Simulation summary

According to DD-RSH-CAM with spin-orbit coupling, TlIn5S6 [P21/m] has an offset of the lowest direct gap above the band gap calculated with DD-RSH-CAM of 0.12 eV.
At the the study of adsorption in HSE06 (starting from r²SCAN's structures) level, the (112) surface of GaAlP2 [P-4m2] shows an E_ads of CO (HSE06) of -0.54 eV.